Computed values

Q: What does r2SCAN give for DyNi2P2 (I4/mmm)?
A: The Drude plasma energy ħΩ_p is 4.31 eV, the √⟨v_F²⟩ is 5.61 ×10⁵ m/s, the λ × ρ0 is 15.3 ×10⁻¹⁶ Ω m², the ωp,min is 4.09 eV, the maximum Drude plasma frequency is 4.72 eV and the ρ0λ along the best axis is 12.6 ×10⁻¹⁶ Ω m².

Q: What does r2SCAN give for manganese vanadium selenide (MnV3Se6) (R3)?
A: The local magnetic moment on Mn is 3.98 μB.

Task: estimate the r2SCAN result for the Sr-Ag-Zn-Al compound Sr2Ag4Zn3Al (P-4m2).
Answer: σ_abs/V for a small spherical nanoparticle in water at λ = 400–700 nm 23 μm²/μm³ and σ_abs/V for a small spherical nanoparticle in water at λ = 700–1350 nm 3.0 μm²/μm³

Q: What does r²SCAN+rVV10 give for TaV2S6 (P-1)?
A: The density of states at the Fermi level is 0.14 per eV per atom.

Task: estimate the r²SCAN+rVV10 result for LaGaBi2 (P4/mmm).
Answer: La 5d partial density of states at the Fermi level per eV per La atom 0.50, La 4f partial density of states at the Fermi level per eV per La atom 0.19, Ga 4s partial density of states at the Fermi level per eV per Ga atom 0.10, Ga 4p partial density of states at the Fermi level per eV per Ga atom 0.43, Bi 6s partial density of states at the Fermi level per eV per Bi atom 0.047 and Bi 6p partial density of states at the Fermi level per eV per Bi atom 0.43

Q: What does r²SCAN+rVV10 shifted to the HSE06 gap give for C13H12O2S2 (P2_1)?
A: The refractive index n (λ → ∞) is 1.89, the high-frequency dielectric constant is 3.59, the n(589 nm) is 1.97, the long-wavelength birefringence is 0.162, the birefringence (λ = 589 nm) is 0.201 and the Abbe number is 14.

Task: estimate the r²SCAN+rVV10 shifted to the HSE06 gap result for lanthanum uranium sulfide (La6US12) (R-3).
Answer: refractive index n (λ → ∞) 2.46, high-frequency dielectric constant 6.05, n(589 nm) 2.69, long-wavelength birefringence 0.056, birefringence (λ = 589 nm) 0.078 and photon energy hν at the 1 per micron onset of direct absorption 2.43 eV

Task: estimate the r2SCAN result for magnesium nickel germanide (MgNi6Ge6) (P6/mmm).
Answer: ε′(633 nm) -0.96 and imaginary part of the relative permittivity at 633 nm 21

Task: estimate the r2SCAN result for calcium nickel rhodium carbide (CaNi3RhC) (P6/mmm).
Answer: zz component of the C electric-field-gradient tensor in its principal axis system -0.26 ×10²¹ V/m² and carbon electric field gradient (EFG) asymmetry parameter 0.00

Task: estimate the r²SCAN+U result for Ca2CoSbO6 (P2_1/m).
Answer: formation enthalpy -2.30 eV/atom

Q: What does r2SCAN give for Sc3RuGa2AlGe2 (Amm2)?
A: The nearest-neighbour Ru–Al distance is 2.54 Å, the nearest-neighbour Ru–Ga distance is 2.59 Å, the nearest-neighbour Al–Ge distance is 2.60 Å and the nearest-neighbour Sc–Ru distance is 2.77 Å.

Task: estimate the r2SCAN result for Hf6AlN (R-3) (remark: metallic, and in good metals electrons carry most of the heat).
Answer: Pugh's ratio B/G 2.26, compressional wave velocity 4.15 km/s, transverse speed of sound 2.19 km/s, vm 2.45 km/s, Debye temperature θD 272 K and minimum lattice thermal conductivity κ_min 0.66 W/(m·K)

Task: estimate the r²SCAN+rVV10 result for copper palladium telluride (CuPdTe4) (P2/m).
Answer: 5p orbital population per Te atom (occupied states) 4.2 and tellurium 5p band centre (filled states only, Fermi level at zero) -3.30 eV

Task: estimate the r²SCAN+U result for niobium molybdenum oxide (Nb2MoO6) (C2/m).
Answer: elastic stiffness constant C11 425 GPa, elastic stiffness constant C12 161 GPa, elastic stiffness constant C13 138 GPa, elastic stiffness constant C22 390 GPa, elastic stiffness constant C23 189 GPa and elastic stiffness constant C33 240 GPa

Task: estimate the HSE06 result for LiHg2IO6 (R-3).
Answer: calculated minimum direct band gap 2.18 eV, calculated E_gap with SO coupling 2.10 eV and calculated minimum vertical band gap in the presence of SOC 2.10 eV

Q: What does r2SCAN give for terbium nickel boride (Tb3Ni13B2) (P6/mmm)?
A: The nearest-neighbour Ni–B distance is 2.02 Å, the dNN(Ni–Ni) is 2.41 Å, the nearest-neighbour Tb–B distance is 2.83 Å and the nearest-neighbour Tb–Ni distance is 2.84 Å.

Q: What does r2SCAN give for neodymium manganese boride (NdMnB4) (Pbam)?
A: The formation enthalpy is -0.52 eV/atom.

Task: estimate the r²SCAN+SOC result for C12H10O4PbS2 (C2/c).
Answer: spin-splitting energy ΔE (VB) 0.00 meV, coefficient α of the SOC-induced valence-band spin splitting 0.00 eV Å, spin splitting ΔCB 0.00 meV and conduction-band spin-splitting constant α 0.00 eV Å

Q: What does r2SCAN give for the Hf-Ga-Al compound Hf2Ga3Al (Cmmm)?
A: The 3p orbital population per Al atom (occupied states) is 2.0 and the aluminum 3p band centre (filled states only, Fermi level at zero) is -4.01 eV.

Task: estimate the r2SCAN result for the Ni-Ag-Zn compound NiAg2Zn5 (I4/mmm).
Answer: interband contribution to ε2 at 3 eV 13 and interband contribution to ε2 at 5 eV 5.1

Task: estimate the r²SCAN+rVV10 result for C17H21BrO (P2_1).
Answer: nearest-neighbour C–H distance 1.08 Å, dNN(C–C) 1.34 Å, nearest-neighbour C–O distance 1.42 Å and nearest-neighbour C–Br distance 1.91 Å

Task: estimate the r2SCAN result for barium palladium molybdenum oxide (BaPdMoO6) (P312).
Answer: electron effective mass mn* (density of states) 7.7 m0, effective density of states in the conduction band at room temperature 5.4e+20 per cm³, spacing of the two lowest CBs 0.34 eV, hole eff. mass 1.6 m0, hole density-of-states effective mass 2.6 m0 and effective density of states in the valence band at room temperature 1e+20 per cm³

Q: What does r²SCAN+rVV10 give for KTbIn2Cl6 (R3)?
A: The formation enthalpy is -1.93 eV/atom.

Q: What does r²SCAN+rVV10 give for CsRbZn2Sb2 (P-3m1)?
A: The CBM effective mass is 0.41 m0.

Q: What does r2SCAN give for LiTi2(AsO4)3 (R-3c)?
A: The effective hole mass parallel to the ab plane is 1.7 m0 and the mh* (∥ c) is 6.6 m0.

Q: What does r2SCAN give for BaPt4Sn12 (Im-3)?
A: The calculated E_gap with SO coupling is 0.00 eV.

Task: estimate the r²SCAN+rVV10 result for C13H12AgN3O3 (P-1).
Answer: mh* (∥ c) 4.0 m0

Task: estimate the r2SCAN result for the Ba-Zn-Ga-Al compound Ba2Zn3GaAl4 (P-4m2).
Answer: density of states at the Fermi level 0.34 per eV per atom

Q: What does r2SCAN give for Zn2B2O5 (P-1)?
A: The elastic stiffness constant C24 is 22.1 GPa, the elastic stiffness constant C25 is 21.7 GPa, the elastic stiffness constant C26 is -41.1 GPa, the elastic stiffness constant C34 is 16.7 GPa, the elastic stiffness constant C35 is 25.6 GPa and the elastic stiffness constant C36 is -4.8 GPa.

Task: estimate the r2SCAN result for the Zr-Mn-Bi compound Zr10MnBi5 (I422).
Answer: net magnetization 0.00 Bohr magnetons per atom

Task: estimate the HSE06 result for francium rubidium iodide (FrRbI2) (R-3m).
Answer: calculated minimum direct band gap 4.69 eV, calculated E_gap with SO coupling 4.33 eV and calculated minimum vertical band gap in the presence of SOC 4.33 eV

Q: What does r2SCAN give for lanthanum gold aluminum silicide (LaAu4Al8Si) (I4/mmm)?
A: The resistivity–mean free path product along the worst axis is 36.6 ×10⁻¹⁶ Ω m².